tetragonal In2Ti4C (space group I4_1/amd), substitutional molybdenum on the titanium site (13-fold site), sublattice concentration 1/16 by HSEsol → density of states within about 0.4 eV of the Fermi level 0.490 states/eV per atom
monoclinic Al3Ga2Ag(0 1 0) surface (space group C2/m), 13.0-Å-thick slab by HSE (remark: doubtful: it includes the strain energy of another functional's geometry) → surface energy 0.76 J/m²